DFT results

## trigonal barium calcium zirconium oxide (Ba2CaZr3O9) [P-3m1]
SevenNet-0 (machine-learned potential) results
remark: without LO-TO splitting
maximum zone-center phonon frequency (no LO-TO splitting): 793 cm^-1

## orthorhombic intermetallic TaCoCu [Cmcm]
PET-OMat-S (machine-learned potential) results
remark: without LO-TO splitting
maximum zone-center phonon frequency (no LO-TO splitting): 371 cm^-1

## tetragonal intermetallic Th2Ag [I4/mcm]
PET-OMat-S (machine-learned potential) results
remark: without LO-TO splitting
maximum zone-center phonon frequency (no LO-TO splitting): 151 cm^-1

## trigonal lead mercury tin sulfide (Pb4HgSnS6) [P-3m1]
SevenNet-l3i5 (machine-learned potential) results
remark: without LO-TO splitting
maximum zone-center phonon frequency (no LO-TO splitting): 247 cm^-1